amorphous Zn0.73W0.14Ga0.13O1.345 by r2SCAN+rVV10 (remark: a learned potential made the glass) => density 5.953 g/cm³, Young's modulus 85.891 GPa, mean coordination of the cations 4.490, mean bond length 1.959 Å, formation energy -1.790 eV/atom